Computed values

r2SCAN meta-GGA gives Hf4MgN2S in P-6m2 a D(E) averaged from about 0.2 eV below to about 0.2 eV above EF of 0.362 states/eV per atom.
r²SCAN+D3(BJ) gives hexagonal Ne in P63/mmc, no. 194 (1.5 GPa) a K0 of 14 GPa. Experiment gives Ne (fcc, Fm-3m) at ambient pressure a bulk modulus of 1.1 GPa (low temperature).
GW (G₀W₀@HSE06) gives hexagonal TeZn in P6422, no. 181 (under biaxial strain of -3% in the (10-10) plane, other dimensions fixed) a calculated band gap of 1.64 eV. As measured, unstrained TeZn (phase not stated) has a band gap of 2.38 eV (77 K).
r²SCAN+rVV10 predicts that orthorhombic Ag5In2 in Cccm, no. 66 has a V/N of 18.8 Å^3/atom.
HSE06 hybrid DFT predicts that monoclinic Ni2PdPtSi4Ti4 in Pm, no. 6 has a calculated band gap of 1.00 eV.
DFT (PBEsol) predicts that rhombohedral BIn3Sb4 in R-3m, no. 166 (6 GPa) has a D(E) averaged from about 0.2 eV below to about 0.2 eV above EF of 0.489 states/eV per atom.
DFT (PBEsol) gives tetragonal B2Ta3 in P4/mbm, no. 127 (under biaxial strain of -3% in the (110) plane) a D(E) averaged from about 0.2 eV below to about 0.2 eV above EF of 0.270 states/eV per atom, a strain energy Es of 41.51 meV per atom and a mean in-plane stress (negative in compression) of -18.80 GPa.
HSE06 hybrid DFT predicts that orthorhombic InO7Pb2Y in Imma, no. 74 has an enthalpy of formation of -1.55 eV/atom.